Computed values

In4Ga2As5Sb in P3m1, neutral Sb-on-As antisite (site 1 of 5), 36-atom cell, from the pure elements / LDA (remark: doubtful: it includes the strain energy of another functional's geometry) / E$_{form}$: -0.14 eV
CuP$_{2}$ in P2$_{1}$/c, monoclinic, neutral phosphorus-on-copper antisite defect, supercell size: 24 atoms, chemical potential limit: P-rich / r2SCAN / E$_{form}$: 2.40 eV